At the DFT (r2SCAN) level, C3Nb2SiTi2 in P63/mmc, No. 194 shows a net moment of 0.0 μB per atom.